First-principles data

Compound  Case  Method  Remark  Result
a-SiO2 (4.1 OH/nm²)  band of the Si-O stretch of OH bonded to Si (mixed with the motion of the slab's own bonds; the higher in wavenumber of 2 such; 2 modes per cell) at the reacting site after the step O-H* + SiMe3(NMe2) → O-SiMe2(NMe2)* + CH4, 1.5 nm² cell  GGA-PBEsol  not checked against measurements; one small patch, and a learned potential made the glass; the product may have lower forms; rough, from few k-points  infrared intensity (per cell, summed over both in-plane directions) 290 km/mol
clean Si(100)-p(2×2) with buckled dimers  band of the Si-Cl stretch of Cl bonded to Si (mixed with the motion of the slab's own bonds; one mode per cell) at the reacting site after the step SiMe3Cl → SiMe3* + Cl*, 1.2 nm² cell  rev-vdW-DF2  not checked against measurements; the product may have lower forms  infrared intensity (per cell, field normal to the surface) 12 km/mol